Q: What does PBEsol give for cubic AgPtZrMg [F-43m, No. 216] (remark: without LO-TO splitting)?
A: The highest zone-center phonon is 257 cm-1.

Q: What does AM05 give for NiAs-type barium oxide (biaxially strained by -2% in the (10-10) plane)?
A: The volume is 20 Å³/atom.

Task: estimate the SevenNet-l3i5 (machine-learned potential) result for cubic SnRuMn2 [F-43m, No. 216].
Answer: volume 15 Å³/atom

Q: What does LDA give for rhombohedral Sn2AgSb [R-3m, No. 166]?
A: The volume is 25 Å³/atom.

Task: estimate the PBEsol result for tetragonal In2Pt [I4/mcm, No. 140] (remark: doubtful).
Answer: density of states within about 0.2 eV of the Fermi level 0.375 states/eV per atom

Task: estimate the r2SCAN result for Pd3Pt3GeSi2 [P-6].
Answer: resistivity from phonons at 300 K (in the basal plane) 24.10 μΩ cm, resistivity from phonons at 300 K (along c) 21.07 μΩ cm, electron-phonon coupling constant λ 0.278 and electrons' mean free path at 300 K 11.32 nm

Q: What does PBEsol give for trigonal CGeSi4 [P3m1, No. 156] (remark: without LO-TO splitting)?
A: The highest zone-center phonon is 729 cm-1.

Task: estimate the PBEsol result for monoclinic ZnLiCsS2 [C2/c, No. 15].
Answer: mean electronic relative permittivity 4.739 and long-wavelength refractive index (mean over directions) 2.177